First-principles data

With r2SCANh, we obtain for the strontium titanium oxide SrTi6O13 [P-1] a high-frequency dielectric constant of 5.20, a minimum optical phonon frequency at q = 0 of 61 cm-1 and a highest zone-centre vibrational frequency including the LO shift of 884 cm-1. With r²SCAN, we obtain for the (011) surface of Mg(IO3)2·H2O [P21/c] an E_surf of 0.27 J m-2. Calculations on the strontium iron molybdenum oxide Sr3Fe2MoO9 [C2/m] with r²SCAN yield a magnetic moment per atom of 0.00 μB per atom. With r²SCAN, we obtain for MnO5Se [C2/c] a compression modulus of 85 GPa.